{"compound": "CaInI3", "space_group": "Cmcm", "method": "DD-PBE0", "theoretical electronic band gap [eV]": 4.1}
{"compound": "WMoS4", "space_group": "P-6m2", "system": "+1.5% biaxial strain in the (0001) plane", "method": "HSE06+D3(BJ)", "theoretical minimum direct band gap [eV]": 1.723, "expt.": "unstrained Mo0.5W0.5S2 (alloy, P63/mmc): smallest direct gap = 1.86 eV (300 K, A exciton transition energy, exciton binding not added)"}
{"compound": "orthorhombic Al1 Mo1 Nb2", "space_group": "Ama2, #40", "method": "PET-MAD-S 1.6 (machine-learned potential)", "volume per atom [Å³/atom]": 17}
{"compound": "Ba2SrCa7Cd2", "space_group": "I4mm", "method": "BEEF-vdW", "heat of formation [eV per atom]": -0.1}
{"compound": "orthorhombic Cd1 Mg2 O8 Ti2 Zn1", "space_group": "Imm2, #44", "method": "HSE06 hybrid DFT", "volume per atom [Å³/atom]": 11}
{"compound": "tetragonal O2 Sr1 Te1 Zr1", "space_group": "P4mm, #99", "method": "GGA-PBEsol", "bulk modulus K [GPa]": 88}
{"compound": "In2Al5P3Bi4", "space_group": "R3m", "method": "r2SCAN meta-GGA", "min. optical phonon freq. at Γ (imag. as negative) [cm-1]": 18.21}
{"compound": "L21 Co2FeAl", "system": "-1.2% uniaxial strain along [001]", "method": "PBEsol+DMFT", "largest persistent d-electron local moment in the paramagnet [μ_B]": 2.543, "highest instantaneous on-site magnetic moment of the d electrons [μ_B]": 2.761}
{"compound": "tetragonal Cs1 F5 Sn2", "space_group": "I4/mmm, #139", "method": "r2SCAN meta-GGA", "remark": "doubtful", "me* [m0]": 0.43}
{"compound": "tetragonal Cr2 F2 O1 S2 Sr2", "space_group": "I4/mmm, #139", "system": "at 12 GPa", "method": "r2SCAN meta-GGA", "a-axis lattice constant [Å]": 3.969, "length of lattice vector c [Å]": 16.59, "mass per unit volume [g/cc]": 5.051, "avg. NN distance rNN [Å]": 2.295, "⟨dNN⟩ (S site, 4-fold coordination) [Å]": 2.563}
{"compound": "Ir2Si", "space_group": "P-62m", "method": "GGA-PBEsol", "mass per unit volume [g/cc]": 16.58, "avg. NN distance rNN [Å]": 2.358, "a-axis lattice constant [Å]": 6.164, "length of lattice vector c [Å]": 3.767, "Ir-site bond distance averaged over the first neighbor shell [Å]": 2.651, "expt.": "Ir2Si (Pnma): density = 17.066 g/cm³ (X-ray)"}
{"compound": "wurtzite InN", "system": "-1.5% biaxial strain in the (10-10) plane", "method": "PBE0", "theoretical electronic band gap [eV]": 1.3, "expt.": "unstrained InN (P63mc): band gap = 0.7 eV (300 K, direct)"}
{"compound": "trigonal Cd1 Pb1 Te2", "space_group": "P3m1, #156", "method": "rVV10", "theoretical minimum direct band gap [eV]": 1.002}
{"compound": "monoclinic Mg6 S5 Se1", "space_group": "C2/m, #12", "method": "r2SCAN meta-GGA", "min. optical phonon freq. at Γ (imag. as negative) [cm-1]": 134.7, "κl,avg (300 K) [W/m·K]": 6.306, "mean phonon thermal conductivity κph at 300 K, excluding phonon-isotope scattering [W/m·K]": 6.426}
{"compound": "SnGe3Se8", "space_group": "C2", "method": "GGA-PBEsol", "shear modulus (VRH average) [GPa]": 9.81, "modulus of elasticity (Hill average) [GPa]": 24.59, "maximum zone-centre phonon frequency ω_max of the modelled cell [cm-1]": 290.1, "mixing energy relative to GeSe2 and SnSe2 in the I-42d structure [meV atom⁻¹]": 0.474, "Voigt-Reuss-Hill Poisson ratio ν_VRH": 0.253, "longitudinal sound velocity vl (polycrystalline) [km s⁻¹]": 2.484}
{"compound": "monoclinic Hf1 N6 Y4 Zr1", "space_group": "C2/m, #12", "system": "-3.6% biaxial strain in the (001) plane", "method": "GGA-PBEsol", "remark": "without LO-TO splitting", "ω_max(Γ) [cm-1]": 603}
{"compound": "Ti8FeRuPd2", "space_group": "I4/mmm", "method": "BEEF-vdW", "volume per atom [Å³/atom]": 16}
{"compound": "tetragonal As1 Ba2", "space_group": "I4/mmm, #139", "system": "+3% biaxial strain in the (100) plane, other dimensions held", "method": "optB88-vdW", "DOS near EF (about ±0.2 eV) [states/eV per atom]": 0.627}
{"compound": "tetragonal Cl2 F4 Pt1 Rb2", "space_group": "I4/mmm, #139", "system": "on the lattice of Cs2PtF4Cl2", "method": "r2SCAN meta-GGA", "remark": "without LO-TO splitting", "ω_max(Γ) [cm-1]": 559}
{"compound": "tetragonal Mg1 Pt2 Sc3", "space_group": "P4/mmm, #123", "method": "r2SCAN+SOC", "volume per atom [Å³/atom]": 19}
{"compound": "rhombohedral As2 In7 Sb5", "space_group": "R3m, #160", "method": "PET-OMAD-S+D3(BJ) (machine-learned potential)", "remark": "without LO-TO splitting", "ω_max(Γ) [cm-1]": 216}
{"compound": "monoclinic Mg1 O4 W1", "space_group": "P21/c, #14", "method": "GGA-PBEsol", "remark": "without LO-TO splitting", "ω_max(Γ) [cm-1]": 1029, "expt.": "Mg1 O4 W1 (wolframite, P2/c): highest zone-centre phonon = 916.8 cm⁻¹ (highest Raman-active mode (Ag); infrared modes not listed, Raman spectroscopy)"}
{"compound": "RbMg4PAs2", "space_group": "P4/mmm", "method": "evGW0@r2SCAN", "theoretical minimum direct band gap [eV]": 2.205}
{"compound": "monoclinic O5 Os2", "space_group": "C2/m, #12", "method": "HSE06 hybrid DFT", "theoretical electronic band gap [eV]": 0.0}
{"compound": "tetragonal Ga1 La2 Mg1 N1", "space_group": "P4/mmm, #123", "method": "GGA-PBEsol", "bulk modulus K [GPa]": 75}
{"compound": "hexagonal As1 Cu1 Y1", "space_group": "P-6m2, #187", "method": "optB88-vdW", "DOS near EF (about ±0.2 eV) [states/eV per atom]": 0.505, "mean Fermi velocity ⟨vF⟩ [10⁵ m/s]": 4.371}
{"compound": "rhombohedral F2 Fr1 K1", "space_group": "R-3m, #166", "system": "-3.6% biaxial strain in the (0001) plane", "method": "r2SCAN meta-GGA", "remark": "without LO-TO splitting", "ω_max(Γ) [cm-1]": 259}
{"compound": "tetragonal C1 Ga2 Ti6", "space_group": "P4/mmm, #123", "system": "+2% uniaxial strain along [001]", "method": "r2SCAN meta-GGA", "remark": "without LO-TO splitting", "ω_max(Γ) [cm-1]": 718}
{"compound": "tetragonal Al3 Mn1 Ni2", "space_group": "P4/mmm, #123", "method": "PBEsol+DMFT", "largest persistent d-electron local moment in the paramagnet [μ_B]": 2.145, "highest instantaneous on-site magnetic moment of the d electrons [μ_B]": 2.690}
{"compound": "tetragonal Cu1 Nb1 Ni2", "space_group": "P4/mmm, #123", "method": "HSE06 hybrid DFT", "bulk modulus K [GPa]": 186}
{"compound": "rhombohedral As3 Ga5 P1 Sb1", "space_group": "R3m, #160", "system": "+2.25% uniaxial strain along [11-20]", "method": "N12", "volume per atom [Å³/atom]": 23}
{"compound": "monoclinic Gd3 K2 Rb1 S6", "space_group": "C2/m, #12", "method": "SevenNet-l3i5 (machine-learned potential)", "remark": "without LO-TO splitting", "ω_max(Γ) [cm-1]": 257}